formula  space group  functional  DOS within ~0.4 eV of E_F [states/eV per atom]
Cd2 Se1 Te1  P-3m1  r²SCAN+rVV10  0.192